According to DFT-r2SCAN, a (11-1) slab of Rb3YO3 (rubidium yttrium oxide) in C2/m has an ionization potential of 2.91 eV.
At the DFT-r2SCAN level, a (10-10) slab of 6H-perovskite ZnBa3Sb2O9 shows an ionization potential of 4.79 eV.
At the DFT-r2SCAN level, a (011) slab of Cs2Cd2O3 (cesium cadmium oxide) in P21/c shows an ionization potential of 2.84 eV.
At the r2SCAN+rVV10 level, the (100) surface of CdAs2 in P21/c shows an ionization potential of 4.32 eV.